First-principles data

Within LDA, a (001)-oriented tetragonal FeSi2 surface in No. 123 (5.1 Å thick film) (remark: doubtful: it includes the strain energy of another functional's geometry) is found to have a surface energy of 2.32 J/m^2.
Within PBEsol, a (010)-oriented orthorhombic IrIn2BiO8 surface in No. 65 (10.4 Å thick film) (remark: not the ground state) is found to have a surface energy of 0.53 J/m^2.
a (100)-oriented tetragonal USiS surface in No. 129 (3.7 Å thick film) was studied in SevenNet-0 (machine-learned potential), where its surface energy equals 0.92 J/m^2.
The (110) surface of VWSn in I4/mmm (6.7 Å film) was studied in HISS (remark: doubtful: it includes the strain energy of another functional's geometry), where its surface energy equals 1.59 J/m^2.
a (110)-oriented tetragonal ScSbSe surface in No. 129 (8.0 Å thick film) was studied in PBEsol, where its surface energy equals 0.58 J/m^2.
Within HSE06, the (100) surface of CaAuBi2 in I4/mmm (11.7 Å film) (remark: doubtful: it includes the strain energy of another functional's geometry) is found to have a surface energy of 0.47 J/m^2.
Within LDA, a (100)-oriented tetragonal BaPt2As2 surface in No. 139 (8.9 Å thick film) (remark: doubtful: it includes the strain energy of another functional's geometry) is found to have a surface energy of 1.18 J/m^2.
a (110)-oriented tetragonal AgCu2 surface in No. 139 (7.7 Å thick film) was studied in r²SCAN, where its surface energy equals 1.33 J/m^2.